First-principles data

r2SCAN meta-GGA gives Li2Ti2Pt2GaAl (space group P-4m2) a Ti 3d PDOS per atom integrated over occupied states of 2.9, a Ti 3d-band center vs. VBM (occupied states) of -1.60 eV, a Pt 5d PDOS per atom integrated over occupied states of 8.9, a Pt 5d-band center vs. VBM (occupied states) of -3.95 eV, a Ga 4s PDOS per atom integrated over occupied states of 1.2 and a Ga 4s-band center vs. VBM (occupied states) of -6.73 eV.
r2SCAN meta-GGA predicts that rhombohedral Ba2CuAu6Si (space group R-3m) has a Ba 5p PDOS per atom integrated over occupied states of 6.0, a Ba 5p-band center vs. E_F (occupied states) of -14.18 eV, a Cu 3d PDOS per atom integrated over occupied states of 9.8, a Cu 3d-band center vs. E_F (occupied states) of -2.82 eV, an Au 5d PDOS per atom integrated over occupied states of 9.7 and an Au 5d-band center vs. E_F (occupied states) of -4.80 eV.
r²SCAN+U predicts that monoclinic CuZn2WO6 (space group P21/c) has an O 2p PDOS per atom integrated over occupied states of 5.1 and an O 2p-band center vs. VBM (occupied states) of -2.82 eV.
r2SCAN meta-GGA predicts that tetragonal YHgPb2 (space group P4/mmm) has an Y 4d PDOS per atom integrated over occupied states of 2.2, an Y 4d-band center vs. E_F (occupied states) of -2.37 eV, a Hg 5d PDOS per atom integrated over occupied states of 9.9, a Hg 5d-band center vs. E_F (occupied states) of -7.54 eV, a Pb 6s PDOS per atom integrated over occupied states of 1.7 and a Pb 6s-band center vs. E_F (occupied states) of -8.69 eV.
r2SCAN meta-GGA gives BaSnV2O8 (space group C2/m) a Ba 5p PDOS per atom integrated over occupied states of 5.9, a Ba 5p-band center vs. VBM (occupied states) of -10.03 eV, a Sn 5s PDOS per atom integrated over occupied states of 0.6, a Sn 5s-band center vs. VBM (occupied states) of -6.28 eV, a Sn 5p PDOS per atom integrated over occupied states of 0.8 and a Sn 5p-band center vs. VBM (occupied states) of -3.99 eV.
r²SCAN+rVV10 predicts that tetragonal Ca2YbSbBr3 (space group P4/mmm) has an Yb 5d PDOS per atom integrated over occupied states of 1.3, an Yb 5d-band center vs. VBM (occupied states) of -4.70 eV, an Yb 4f PDOS per atom integrated over occupied states of 13.9, an Yb 4f-band center vs. VBM (occupied states) of -0.10 eV, a Sb 5s PDOS per atom integrated over occupied states of 1.6 and a Sb 5s-band center vs. VBM (occupied states) of -9.66 eV.
r²SCAN+U predicts that rhombohedral manganese hexafluorozirconate (space group R-3) has a Mn 3d PDOS per atom integrated over occupied states of 5.1, a Mn 3d-band center vs. VBM (occupied states) of -1.36 eV, a Zr 4d PDOS per atom integrated over occupied states of 1.5, a Zr 4d-band center vs. VBM (occupied states) of -5.15 eV, a F 2p PDOS per atom integrated over occupied states of 5.6 and a F 2p-band center vs. VBM (occupied states) of -4.17 eV.
r²SCAN+rVV10 predicts that monoclinic Ag3SAt (space group P21) has an Ag 4d PDOS per atom integrated over occupied states of 9.8, an Ag 4d-band center vs. VBM (occupied states) of -3.92 eV, a S 3p PDOS per atom integrated over occupied states of 4.9, a S 3p-band center vs. VBM (occupied states) of -3.55 eV, an At 6p PDOS per atom integrated over occupied states of 5.4 and an At 6p-band center vs. VBM (occupied states) of -2.52 eV.
r2SCAN meta-GGA predicts that Y2Cu3Ga (space group Imm2) has an Y 4d PDOS per atom integrated over occupied states of 2.1, an Y 4d-band center vs. E_F (occupied states) of -2.20 eV, a Cu 3d PDOS per atom integrated over occupied states of 9.7, a Cu 3d-band center vs. E_F (occupied states) of -3.30 eV, a Ga 4s PDOS per atom integrated over occupied states of 1.3 and a Ga 4s-band center vs. E_F (occupied states) of -6.62 eV.
r2SCAN meta-GGA gives monoclinic NaSr2NpO6 (space group P21/c) a Np 6d PDOS per atom integrated over occupied states of 1.8, a Np 6d-band center vs. VBM (occupied states) of -3.07 eV, a Np 5f PDOS per atom integrated over occupied states of 3.5, a Np 5f-band center vs. VBM (occupied states) of -1.88 eV, an O 2p PDOS per atom integrated over occupied states of 4.8 and an O 2p-band center vs. VBM (occupied states) of -1.77 eV.
r²SCAN+rVV10 gives tetragonal Ba2HTeF (space group I-4m2) a Ba 5p PDOS per atom integrated over occupied states of 6.0, a Ba 5p-band center vs. VBM (occupied states) of -12.39 eV, a H 1s PDOS per atom integrated over occupied states of 1.6, a H 1s-band center vs. VBM (occupied states) of -1.79 eV, a Te 5s PDOS per atom integrated over occupied states of 1.9 and a Te 5s-band center vs. VBM (occupied states) of -9.26 eV.
r2SCAN meta-GGA gives rhombohedral Pd3Tl2Se2 (space group R-3m) a Pd 4d PDOS per atom integrated over occupied states of 9.2, a Pd 4d-band center vs. E_F (occupied states) of -2.91 eV, a Tl 6s PDOS per atom integrated over occupied states of 1.6, a Tl 6s-band center vs. E_F (occupied states) of -5.75 eV, a Tl 6p PDOS per atom integrated over occupied states of 1.4 and a Se 4p PDOS per atom integrated over occupied states of 4.3.